Simulation summary

Task: estimate the r2SCAN+rVV10//rev-vdW-DF2 result for Ta(CH₂)(CH₃) adsorbed on the N termination of epsilon-TaN(101̄1) (remark: the same calculation in rev-vdW-DF2 missed its lab check; some starts fell apart, so it may be short-lived).
Answer: formation energy referenced to solid Ta and gas-phase CH₄ and H₂ 0.66 eV

Task: estimate the RPBE//rev-vdW-DF2 result for CH3O adsorbed on Mo(110) precovered with 10.7 O per nm² (1.12 nm² cell) (remark: the same calculation in rev-vdW-DF2 missed its lab check on clean surfaces; the layer rearranges into a lower form than its reference; the layer has a lower arrangement that the search missed).
Answer: formation energy relative to CH₄(g), H₂O(g) and H₂(g) 0.32 eV and adsorption energy penalty vs. the clean surface (positive = weaker binding) 0.02 eV

Task: estimate the r²SCAN result for a substitutional fluorine impurity (F_O) in an amorphous oxide of Ga and Zn in the atomic ratio 5:1 (relative to half a molecule each of F₂ and O₂, electron chemical potential at the CBM, O site with original nearest neighbours Ga at 1.84, 1.86 Å and Zn at 2.03 Å) (remark: a learned potential made the glass; not checked against measurements; one site in one model; the ion has left its site, so it's more like an interstitial near a neutral vacancy).
Answer: ΔE_f (charge -1) 0.21 eV

Task: estimate the r²SCAN result for an O vacancy near the amorphous-Al₂O₃/bixbyite-In₂O₃(001) interface (3.0 Å into the amorphous Al2O3 from interface 1, at a site bonded to 3 Al, Fermi level at the VBM of bixbyite In2O3, against O2 molecules) (remark: one site in one model; not converged with the cell's size; a lower structure may be missing; not checked against measurements).
Answer: ΔE_f, charge state +2 -0.06 eV

Q: What does r2SCAN+rVV10//rev-vdW-DF2 give for COOH adsorbed on Ir(211) precovered with 1.6 acac per nm² (1.82 nm² cell, acac: acetylacetonate) (remark: the same calculation in rev-vdW-DF2 missed its lab check on clean surfaces; the layer has a lower arrangement that the search missed; the search may have missed a lower arrangement of the layer)?
A: The formation energy relative to H₂O(g), CH₄(g) and H₂(g) is 0.54 eV.

Q: What does optB88-vdW//rev-vdW-DF2 give for SiHI₂ adsorbed on Si-terminated PtSi(011) (axes b < a < c) carrying 6.3 preadsorbed I per nm² (in-plane cell area 1.58 nm²) (remark: the same calculation in rev-vdW-DF2 missed its lab check on clean surfaces)?
A: The formation energy relative to HI(g), SiH₄(g) and H₂(g) is -1.09 eV and the adsorption energy penalty vs. the clean surface (positive = weaker binding) is 1.64 eV.

Q: What does rev-vdW-DF2 give for SiH₃SiHSiH₃ adsorbed on Co-precovered (5.4 nm⁻²) Si-terminated CoSi₂(111) (in-plane cell area 1.12 nm²) (remark: this method missed its lab check on clean surfaces; an adsorbed state may be short-lived)?
A: The formation energy ΔE_f with respect to gaseous SiH₄ and H₂ is -3.41 eV.

Task: estimate the HISS result for O vacancy near the amorphous HfO₂/amorphous Al₂O₃ interface (3.0 Å inside amorphous HfO₂ from interface 1, site with 3 bonds to Hf, E_F set at E_V of amorphous HfO₂, exchange with O₂ molecules) (remark: one site in one model; not checked against measurements).
Answer: ΔE_f, charge state +1 2.01 eV and ΔE_f, charge state 0 6.49 eV

Q: What does optB88-vdW//rev-vdW-DF2 give for HCOO(ads) on Rh(111) with an initial acetylacetonate coverage of 1.3 per nm² (1.57 nm² cell, acac: acetylacetonate) (remark: the same calculation in rev-vdW-DF2 missed its lab check on clean surfaces)?
A: The formation energy relative to H₂O(g), CH₄(g) and H₂(g) is 0.83 eV.

Q: What does optB88-vdW//rev-vdW-DF2 give for Al(iPr-amd)Cl adsorbed on Al/Cu-terminated η2-CuAl(001) (axes b < c < a) (iPr-amd: N,N'-diisopropylacetamidinate) (remark: the same calculation in rev-vdW-DF2 missed its lab check)?
A: The ΔE_f (vs. Al(s), CH₄(g), NH₃(g), HCl(g), H₂(g)) is 2.09 eV.

Q: What does HSE give for V_O defect in amorphous In-Ge oxide, In/Ge = 5/1 (averaged over 10 sites having 4 In about the O site, Fermi energy at the conduction band edge, with respect to ½O₂) (remark: a learned potential made the glass; not checked against measurements)?
A: The ΔE_f (charge +2) is 2.46 eV.

Q: What does HISS give for interstitial H near the pseudomorphic Al₀.₅Ga₀.₅N/GaN(0001) interface (2.7 Å into the GaN from interface 1, the Ga face, (0001), of GaN against Al0.5Ga0.5N, bonded to 1 N at charge +1, bonded to 3 Ga at charge -1, Fermi level at the VBM of GaN, against H2 molecules) (remark: one site in one model; not checked against measurements)?
A: The ΔE_f, charge state 0 is 3.13 eV and the ΔE_f, charge state -1 is 5.56 eV.

Q: What does r2SCAN+rVV10//rev-vdW-DF2 give for SiHI₂ adsorbed on Si-terminated IrSi(011) (axes b < a < c) carrying 19.1 preadsorbed Ir per nm² (in-plane cell area 1.57 nm²) (remark: the same calculation in rev-vdW-DF2 missed its lab check on clean surfaces; the surface itself rearranges; an adsorbed state may be short-lived)?
A: The formation energy relative to HI(g), SiH₄(g) and H₂(g) is -4.44 eV.

Q: What does HSE give for a vacancy on the Ga site near the interface of Al₂O₃ and As-terminated In₀.₅Ga₀.₅As (001) (2.4 Å into the In0.5Ga0.5As from interface 1, the upper As-terminated (001) face of In0.5Ga0.5As against Al2O3, at a site bonded to 4 As, Fermi level at the VBM of In0.5Ga0.5As, against α-Ga) (remark: one site in one model; the defect moves or rebonds away from this site; a hybrid's energy for a metal is a doubtful reference; not checked against measurements)?
A: The ΔE_f, charge state +1 is 1.80 eV.

Task: estimate the HISS result for H interstitial in an amorphous In-Nb mixed oxide (In:Nb = 5:1 by moles of metal) (site mean, E_F set to the CBM, μ = ½E(H₂)) (remark: a learned potential made the glass; not checked against measurements; single trapped electrons weren't searched, and may be lower in hybrids).
Answer: ΔE_f (charge +1) -0.32 eV and E_form at charge -1 (only hydride sites included at charge -1) 0.61 eV

Task: estimate the HISS result for substitutional Ge on an Hf site near the amorphous HfO₂/amorphous SiO₂ interface (0.1 Å into the amorphous HfO2 from interface 2, at a site bonded to 7 O, Fermi level at the VBM of amorphous HfO2, against Ge and hcp Hf) (remark: one site in one model; includes a wider rearrangement of the stack; a hybrid's energy for a metal is a doubtful reference; not checked against measurements).
Answer: ΔE_f, charge state +2 4.04 eV